{"compound": "the reaction Mo(CO)6* → Mo(CO)5* + CO* on Mo(110) precovered with 9.1 CO per nm²", "system": "1.75 nm² cell", "method": "RPBE//rev-vdW-DF2", "apparent activation energy relative to the gas-phase reactant [eV]": 1.46, "transition-state energy relative to that on the clean surface, both referenced to the gas phase [eV]": 3.60}
{"compound": "the reaction AlHCl2* → AlHCl* + Cl* on Ir(111)", "method": "rev-vdW-DF2", "remark": "this method missed its lab check", "apparent activation energy relative to the gas-phase reactant [eV]": -2.74}
{"compound": "elementary step Si₃H₈* + * → SiH₃SiH₂* + SiH₃* on tetragonal WSi₂(112) with Si termination", "method": "RPBE//rev-vdW-DF2", "apparent activation energy relative to the gas-phase reactant [eV]": 1.01}
{"compound": "the reaction Zn(C2H5)Cl* → ZnCl* + C2H5* on Ru(0001)", "method": "optB88-vdW//rev-vdW-DF2", "remark": "the same calculation in rev-vdW-DF2 missed its lab check; only an estimate, as no saddle converged; a reactant or product has no intact minimum", "apparent activation energy relative to the gas-phase reactant [eV]": -0.31}